DFT results

PtHfGe (#62) was studied in DFT (PBEsol), where its shear modulus (VRH average) equals 89.34 GPa, its polycrystalline Young's modulus (Hill) equals 232.2 GPa, its Poisson's ratio (Voigt–Reuss–Hill average) equals 0.299, its polycrystalline P-wave velocity equals 4.569 km s⁻¹, its v_t (polycrystal) equals 2.445 km s⁻¹ and its θ_D from elastic constants equals 319.2 K.